{"formula": "TaNi2Cu", "sg": "P4/mmm", "xc": "MACE-MPA-0 (machine-learned potential)", "mean atomic volume [Å3/atom]": 12.9}
{"formula": "intermetallic GdAuZn2Ga", "sg": "I-4m2, #119", "xc": "SevenNet-l3i5 (machine-learned potential)", "mean atomic volume [Å3/atom]": 19.4}
{"formula": "Al3PAs2", "sg": "Imm2, #44", "xc": "BLYP+D3(BJ)", "mean atomic volume [Å3/atom]": 22.1}
{"formula": "CaCo2B2N", "sg": "I4/mmm", "xc": "hybrid DFT (HSE06)", "remark": "doubtful: the cell isn't fully relaxed", "mean atomic volume [Å3/atom]": 10.9}